Computed values

Within r2SCAN meta-GGA, Ti4W2Ge5 (space group Ibam, #72) is found to have an electrons per atom (filled shells, Ti 3d) of 3.0, a band centre from the Fermi level (filled shells, Ti 3d) of -2.01 eV, an electrons per atom (filled shells, W 5d) of 5.2, a band centre from the Fermi level (filled shells, W 5d) of -3.30 eV, an electrons per atom (filled shells, Ge 4s) of 1.3 and a band centre from the Fermi level (filled shells, Ge 4s) of -9.62 eV.